{"compound": "non-crystalline Al2O3", "system": "reaction Al-O + H2 → Al-H + H-O of one molecule with one Al-O bond, at one 1.79 Å bond picked as typical, with the attacked Al bonded to 5 O, and the leaving O to 3 Al at angles of 121° and 129° to the bond, in the product", "method": "r²SCAN+rVV10", "remark": "a learned potential made the glass; other bonds change too; the attacked bond doesn't fully break", "Al–O distance for the scissile bond (attacked to departing atom) [Å]": 1.89, "internuclear distance r between the target aluminum and the molecule's hydrogen atom that attacks it [Å]": 1.85, "distance between the attacking H of the molecule and the transferred H [Å]": 3.05, "O(leaving)–H(transferred) distance [Å]": 0.97}
{"compound": "non-crystalline Zr2Al2O7", "system": "reaction Al-O + NH3 → Al-NH2 + H-O of one molecule with one Al-O bond, at one 1.79 Å bond picked for a low product, with the attacked Al bonded to 4 O, and the leaving O to 2 Al and 1 Zr at angles of 112° and 135° to the bond, with the molecule beside it, before it reacts", "method": "r²SCAN+rVV10", "remark": "a learned potential made the glass; other bonds change too", "Al–O distance for the scissile bond (attacked to departing atom) [Å]": 1.82, "distance between the attacked Al and the N of the molecule [Å]": 2.65, "N–H distance (N from the molecule, H the transferred atom) [Å]": 1.02, "O(leaving)–H(transferred) distance [Å]": 3.04}
{"compound": "non-crystalline HfAl2O5", "system": "reaction Al-O + H2O → Al-OH + H-O of one molecule with one Al-O bond, at one 1.75 Å bond picked as typical, with the attacked Al bonded to 4 O, and the leaving O to 1 Al and 2 Hf at angles of 96° and 126° to the bond, with the molecule beside it, before it reacts", "method": "r²SCAN+rVV10", "remark": "a learned potential made the glass; other bonds change too", "Al–O distance for the scissile bond (attacked to departing atom) [Å]": 1.75, "distance between the attacked Al and the O of the molecule [Å]": 2.05, "O–H distance (O from the molecule, H the transferred atom) [Å]": 1.00, "O(leaving)–H(transferred) distance [Å]": 2.49}
{"compound": "non-crystalline Al2SiO5", "system": "reaction Al-O + H2O → Al-OH + H-O of one molecule with one Al-O bond, at one 1.81 Å bond picked as typical, with the attacked Al bonded to 4 O, and the leaving O to 3 Al at angles of 110° and 115° to the bond, in the product", "method": "r²SCAN+rVV10", "remark": "a learned potential made the glass; other bonds change too; the attacked bond doesn't fully break", "Al–O distance for the scissile bond (attacked to departing atom) [Å]": 1.87, "distance between the attacked Al and the O of the molecule [Å]": 1.93, "O–H distance (O from the molecule, H the transferred atom) [Å]": 2.54, "O(leaving)–H(transferred) distance [Å]": 0.98}
{"compound": "non-crystalline MgAl2O4", "system": "reaction Al-O + H2O → Al-OH + H-O of one molecule with one Al-O bond, at one 1.91 Å bond picked as typical, with the attacked Al bonded to 6 O, and the leaving O to 3 Al and 1 Mg at angles of 91°, 95° and 166° to the bond, with the molecule beside it, before it reacts", "method": "r²SCAN+rVV10", "remark": "a learned potential made the glass; other bonds change too", "Al–O distance for the scissile bond (attacked to departing atom) [Å]": 1.87, "distance between the attacked Al and the O of the molecule [Å]": 4.04, "O–H distance (O from the molecule, H the transferred atom) [Å]": 1.01, "O(leaving)–H(transferred) distance [Å]": 3.55}